O_i in amorphous InGaZnO$_{4}$, site with a peroxide configuration at q = 0, O–Ga bonds of 1.91 and 2.08 Å on one O, O–Zn of 2.00 Å and O–In of 2.17 Å on the other by HSE06 (relaxed in HSE06) (remark: a learned potential made the glass; not checked against measurements, and a related check on crystals missed; the RPA puts such levels lower in energy; one site in one model; includes a lasting rearrangement of the glass) → transition level below conduction band (0/-2) 1.05 eV